DFT results

| compound | case | method | remark | lower limit of log10 of the uptake rate on TiN(100) over that on SiO2 (150 °C) | lower limit of log10 of the uptake rate on TiN(100) over that on SiO2 (250 °C) | upper limit of log10 of the uptake rate on TiN(100) over that on SiO2 (150 °C) | upper limit of log10 of the uptake rate on TiN(100) over that on SiO2 (250 °C) |
|---|---|---|---|---|---|---|---|
| uncovered TiN(100) compared with amorphous SiO2 having an OH density of 4.1 nm⁻² | initial uptake of (benzene)(1,3-cyclohexadiene)ruthenium after the inhibitor (dimethylamino)trimethylsilane (100 Pa; a layer with a one-molecule gap in each cell wherever it stays), P_prec = 10 Pa | transition-state theory on rev-vdW-DF2//r2SCAN+rVV10 (no better than guessing on published processes) | this method missed its lab check on sticking probabilities; first steps on ideal surfaces, not a film's selectivity; one patch of a glass that a learned potential made; the limits are for a further step that takes 1 s or no time; the slab has a lower form; this approach missed its lab check on selectivity; uptake on SiO2 is rough; uptake on TiN(100) may be too high | 16.1 | 14.0 | 22.7 | 22.0 |